β-ZrF4(100), top Zr atom (originally bonded to 6 F) carrying 2 NH3, 1.54 nm² cell by r²SCAN+rVV10 → Zr Bader charge 2.84 e, total Bader charge of the ligands 0.27 e, outward shift of the Zr atom 0.17 Å, shortest zirconium–surface bond length 2.09 Å, number of surface bonds retained by the Zr atom 5